Calculated properties

An O atom (bonded to 1 In and 2 Ga at 1.90 to 2.15 Å) in amorphous oxide of In and Ga in the atomic ratio 1:2 (defect-free, quenched sample 5) was studied in HSE06 on r2SCAN geometries (remark: such values missed their lab check; a learned potential made the glass), where its electric quadrupole coupling constant C_Q of the O-17 nucleus equals 3.20 MHz.
Within r2SCAN meta-GGA, an O atom (bonded to 3 Ga at 1.82 to 2.12 Å) in amorphous oxide of In and Ga in the atomic ratio 1:5 (defect-free, quenched sample 3) (remark: such values missed their lab check; a learned potential made the glass; the sign means little, as η is near 1) is found to have an electric quadrupole coupling constant C_Q of the O-17 nucleus of 5.26 MHz and an asymmetry parameter of the nuclear quadrupole interaction of 0.96.
An O atom (bonded to 4 In at 2.11 to 2.61 Å) in amorphous In-Ga-Zn oxide (In:Ga:Zn = 3:1:1) (defect-free, quenched sample 7) was studied in r2SCAN meta-GGA (remark: such values missed their lab check; a learned potential made the glass), where its electric quadrupole coupling constant C_Q of the O-17 nucleus equals 3.98 MHz and its asymmetry parameter of the nuclear quadrupole interaction equals 0.29.
An O atom (neighbours In at 2.09 Å (which has 5 O), In at 2.18 Å (5 O), In at 2.25 Å (5 O), In at 2.35 Å (5 O); 2.8 Å from the defect) at interstitial H (charge -1; as H on metal; nearest metals In at 1.9 Å, In at 2.2 Å, Ga at 2.9 Å, Zn at 2.9 Å and In at 3.1 Å) in amorphous In-Ga-Zn oxide (In:Ga:Zn = 10:1:1) was studied in r2SCAN meta-GGA (remark: such values missed their lab check; a learned potential made the glass; usually not the lowest form at this charge), where its electric quadrupole coupling constant C_Q of the O-17 nucleus equals 2.15 MHz and its asymmetry parameter of the nuclear quadrupole interaction equals 0.75.
Within LAK on r2SCAN geometries, an O atom (bonded to 1 Ga and 3 Zn; 3.39 Å from the defect) at an O vacancy (charge +2; the missing O was bonded to 1 Ga and 2 Zn; nearest metals Zn at 1.9 Å, Ga at 2.4 Å, Zn at 2.4 Å, Ga at 2.7 Å and Zn at 2.8 Å) in amorphous Ga-Zn oxide (Ga:Zn = 1:1) (remark: such values missed their lab check; a learned potential made the glass) is found to have an electric quadrupole coupling constant C_Q of the O-17 nucleus of -3.47 MHz.
Within LAK on r2SCAN geometries, an O atom (bonded to 1 In and 2 Ga; 2.96 Å from the defect) at an O vacancy holding one H (charge -1; as H on metal; the missing O was bonded to 1 In and 2 Ga; nearest metals Ga at 1.9 Å, Ga at 1.9 Å, Zn at 3.0 Å, Ga at 3.1 Å and Ga at 3.2 Å) in amorphous mixed oxide of indium, gallium and zinc in the atomic proportions 1:2:1 (remark: such values missed their lab check; a learned potential made the glass; it may ionize in a larger cell; metals trap two of the electrons, and in HSE06 such forms are almost never as stable as charge +1; includes a lasting rearrangement of the glass) is found to have an electric quadrupole coupling constant C_Q of the O-17 nucleus of 5.60 MHz.
An O atom (bonded to 3 Ga; 2.80 Å from the defect) at an O vacancy (charge +2; the missing O was bonded to 2 Ga and 1 Zn; nearest metals Zn at 2.2 Å, Ga at 2.9 Å, Ga at 3.4 Å, Ga at 3.4 Å and Zn at 3.4 Å) in amorphous oxide of Ga and Zn in the atomic ratio 2:1 was studied in HSE06 on r2SCAN geometries (remark: such values missed their lab check; a learned potential made the glass; includes a lasting rearrangement of the glass), where its electric quadrupole coupling constant C_Q of the O-17 nucleus equals 5.78 MHz.
Within r2SCAN meta-GGA, an O atom (bonded to 1 Ga and 2 Zn; 1.69 Å from the defect) at interstitial H (charge +1; as a hydroxyl; nearest metals Zn at 2.4 Å, Ga at 2.4 Å, Zn at 2.6 Å, In at 2.7 Å and Ga at 2.8 Å) in amorphous In-Ga-Zn oxide (In:Ga:Zn = 1:1:4) (remark: such values missed their lab check; a learned potential made the glass; includes a lasting rearrangement of the glass; the sign means little, as η is near 1) is found to have an electric quadrupole coupling constant C_Q of the O-17 nucleus of -3.35 MHz and an asymmetry parameter of the nuclear quadrupole interaction of 0.97.
An O atom (bonded to 3 Ga; 2.71 Å from the defect) at an O vacancy (charge 0; the missing O was bonded to 3 Ga; nearest metals Ga at 1.4 Å, Ga at 1.6 Å, Ga at 2.3 Å, Ga at 3.1 Å and Ga at 3.6 Å) in glassy Ga₂O₃ was studied in HSE06 on r2SCAN geometries (remark: such values missed their lab check; a learned potential made the glass), where its electric quadrupole coupling constant C_Q of the O-17 nucleus equals 5.88 MHz.
An O atom (bonded to 3 Ga; 3.12 Å from the defect) at interstitial H (charge +1; as a hydroxyl; nearest metals Ga at 2.3 Å, Ga at 2.4 Å, Ga at 2.5 Å, Ga at 2.6 Å and Ga at 3.4 Å) in amorphous oxide of Ga and Zn in the atomic ratio 5:1 was studied in LAK on r2SCAN geometries (remark: such values missed their lab check; a learned potential made the glass; includes a lasting rearrangement of the glass), where its electric quadrupole coupling constant C_Q of the O-17 nucleus equals 4.84 MHz.
Within HSE06 on r2SCAN geometries, an O atom (bonded to 1 In, 2 Ga and 1 Zn; 3.79 Å from the defect) at interstitial H (charge -1; as H on metal; nearest metals In at 1.7 Å, In at 3.0 Å, Ga at 3.1 Å, Ga at 3.3 Å and Ga at 3.6 Å) in amorphous mixed oxide of indium, gallium and zinc in the atomic proportions 2:3:1 (remark: such values missed their lab check; a learned potential made the glass; usually not the lowest form at this charge) is found to have an electric quadrupole coupling constant C_Q of the O-17 nucleus of 2.83 MHz.
Within LAK on r2SCAN geometries, an O atom (bonded to 3 In and 1 Zn; 3.92 Å from the defect) at interstitial H (charge -1; as a hydroxyl; nearest metals In at 2.4 Å, In at 2.7 Å, In at 2.7 Å, In at 3.3 Å and In at 3.4 Å) in amorphous oxide of In and Zn in the atomic ratio 2:1 (remark: such values missed their lab check; a learned potential made the glass; it may ionize in a larger cell; metals trap two of the electrons, and in HSE06 such forms are almost never as stable as charge +1) is found to have an electric quadrupole coupling constant C_Q of the O-17 nucleus of -0.90 MHz.
Within LAK on r2SCAN geometries, an O atom (bonded to 2 In and 2 Zn; 3.08 Å from the defect) at interstitial H (charge -1; as a hydroxyl; nearest metals Zn at 2.3 Å, In at 2.6 Å, In at 2.6 Å, Zn at 2.9 Å and In at 3.0 Å) in amorphous mixed oxide of indium, gallium and zinc in the atomic proportions 4:1:1 (remark: such values missed their lab check; a learned potential made the glass; it may ionize in a larger cell; metals trap two of the electrons, and in HSE06 such forms are almost never as stable as charge +1) is found to have an electric quadrupole coupling constant C_Q of the O-17 nucleus of -2.84 MHz.
An O atom (bonded to 2 In and 1 Ga at 1.86 to 2.10 Å) in amorphous mixed oxide of indium, gallium and zinc in the atomic proportions 3:2:1 (defect-free, quenched sample 5) was studied in HSE06 on r2SCAN geometries (remark: such values missed their lab check; a learned potential made the glass), where its electric quadrupole coupling constant C_Q of the O-17 nucleus equals 5.52 MHz.
Within HSE06 on r2SCAN geometries, an O atom (bonded to 2 In and 1 Zn at 2.07 to 2.10 Å) in amorphous oxide of In and Zn in the atomic ratio 5:1 (defect-free, quenched sample 3) (remark: such values missed their lab check; a learned potential made the glass) is found to have an electric quadrupole coupling constant C_Q of the O-17 nucleus of -4.32 MHz.
An O atom (bonded to 1 In and 2 Ga; 3.70 Å from the defect) at interstitial H (charge -1; as a hydroxyl; nearest metals Ga at 2.5 Å, Ga at 2.6 Å, In at 2.8 Å, Ga at 2.8 Å and Ga at 3.6 Å) in amorphous mixed oxide of indium, gallium and zinc in the atomic proportions 1:4:1 was studied in r2SCAN meta-GGA (remark: such values missed their lab check; a learned potential made the glass; metals trap two of the electrons, and in HSE06 such forms are almost never as stable as charge +1), where its electric quadrupole coupling constant C_Q of the O-17 nucleus equals 3.46 MHz and its asymmetry parameter of the nuclear quadrupole interaction equals 0.42.
An O atom (bonded to 1 In, 2 Ga and 1 Zn; to 1 In, 1 Ga and 1 Zn without the defect; 3.62 Å from the defect) at an O vacancy holding one H (charge -1; as H on metal; the missing O was bonded to 1 In, 1 Ga and 2 Zn; nearest metals Zn at 1.3 Å, Ga at 1.9 Å, Zn at 1.9 Å, In at 2.6 Å and Ga at 3.2 Å) in amorphous InGaZnO4 (cooled at 3 K/ps) was studied in HSE06 on r2SCAN geometries (remark: such values missed their lab check; a learned potential made the glass; it may ionize in a larger cell; metals trap two of the electrons, and in HSE06 such forms are almost never as stable as charge +1), where its electric quadrupole coupling constant C_Q of the O-17 nucleus equals -2.73 MHz.
An O atom (bonded to 2 In, 1 Ga and 1 Zn; 3.22 Å from the defect) at an O vacancy holding two H (charge 0; as two H on metals; the missing O was bonded to 3 In and 1 Zn; nearest metals In at 2.0 Å, Zn at 2.1 Å, In at 2.2 Å, In at 2.3 Å and Zn at 3.6 Å) in amorphous In-Ga-Zn oxide (In:Ga:Zn = 2:1:2) was studied in LAK on r2SCAN geometries (remark: such values missed their lab check; a learned potential made the glass), where its electric quadrupole coupling constant C_Q of the O-17 nucleus equals 3.48 MHz.
Within LAK on r2SCAN geometries, an O atom (bonded to 1 Ga and 3 Zn; 3.22 Å from the defect) at interstitial H (charge +1; as a hydroxyl; nearest metals Zn at 2.5 Å, Zn at 2.5 Å, Zn at 2.6 Å, Zn at 2.8 Å and Zn at 2.9 Å) in amorphous oxide of Ga and Zn in the atomic ratio 1:5 (remark: such values missed their lab check; a learned potential made the glass; includes a lasting rearrangement of the glass) is found to have an electric quadrupole coupling constant C_Q of the O-17 nucleus of 1.72 MHz.
An O atom (bonded to 1 In, 2 Ga and 1 Zn; 3.82 Å from the defect) at an O vacancy holding one H (charge -1; as H on metal; the missing O was bonded to 1 In and 2 Ga; nearest metals Ga at 1.9 Å, Ga at 2.0 Å, In at 2.3 Å, In at 3.0 Å and Zn at 3.5 Å) in amorphous mixed oxide of indium, gallium and zinc in the atomic proportions 2:1:1 was studied in HSE06 on r2SCAN geometries (remark: such values missed their lab check; a learned potential made the glass; it may ionize in a larger cell; metals trap two of the electrons, and in HSE06 such forms are almost never as stable as charge +1), where its electric quadrupole coupling constant C_Q of the O-17 nucleus equals -2.68 MHz.
Within r2SCAN meta-GGA, an O atom (bonded to 1 In and 2 Ga; 3.44 Å from the defect) at an O vacancy holding two H (charge +2; as one H on metal and a hydroxyl; the missing O was bonded to 2 In and 1 Ga; nearest metals Ga at 1.8 Å, In at 2.3 Å, In at 2.9 Å, In at 3.7 Å and Ga at 3.7 Å) in amorphous oxide of In and Ga in the atomic ratio 1:1 (remark: such values missed their lab check; a learned potential made the glass) is found to have an electric quadrupole coupling constant C_Q of the O-17 nucleus of 4.92 MHz and an asymmetry parameter of the nuclear quadrupole interaction of 0.39.
Within HSE06 on r2SCAN geometries, an O atom (neighbours Ga at 1.92 Å (which has 4 O), In at 2.21 Å (5 O), In at 2.32 Å (5 O), In at 2.48 Å (6 O); 3.15 Å from the defect) at an O vacancy holding one H (charge +1; as H on metal; the missing O was bonded to 2 In and 2 Ga; nearest metals Ga at 1.9 Å, In at 2.3 Å, Ga at 2.4 Å, In at 2.5 Å and Ga at 3.4 Å) in amorphous In-Ga oxide (In:Ga = 3:1) (remark: such values missed their lab check; a learned potential made the glass; the structure isn't a minimum in HSE06; includes a lasting rearrangement of the glass) is found to have an electric quadrupole coupling constant C_Q of the O-17 nucleus of 2.88 MHz and an asymmetry parameter of the nuclear quadrupole interaction of 0.76.
An O atom (bonded to 1 In, 2 Ga and 1 Zn; 2.85 Å from the defect) at an O vacancy holding two H (charge +2; as one H on metal and a hydroxyl; the missing O was bonded to 2 Ga and 1 Zn; nearest metals Ga at 1.8 Å, Ga at 1.9 Å, Zn at 2.6 Å, Zn at 3.2 Å and Ga at 3.4 Å) in amorphous mixed oxide of indium, gallium and zinc in the atomic proportions 1:3:6 was studied in r2SCAN meta-GGA (remark: such values missed their lab check; a learned potential made the glass), where its electric quadrupole coupling constant C_Q of the O-17 nucleus equals -4.30 MHz and its asymmetry parameter of the nuclear quadrupole interaction equals 0.87.
Within LAK on r2SCAN geometries, an O atom (bonded to 1 In, 1 Ga and 1 Zn; 3.09 Å from the defect) at an O vacancy with one H 3.4 Å away (charge -1; as H on metal; the missing O was bonded to 1 Ga and 3 Zn; the metals nearest to the vacant site are Zn at 1.5 Å, Ga at 1.6 Å, Zn at 2.8 Å, Zn at 3.3 Å and Zn at 3.4 Å) in amorphous mixed oxide of indium, gallium and zinc in the atomic proportions 1:1:2 (remark: such values missed their lab check; a learned potential made the glass; metals trap two of the electrons, and in HSE06 such forms are almost never as stable as charge +1) is found to have an electric quadrupole coupling constant C_Q of the O-17 nucleus of 3.63 MHz.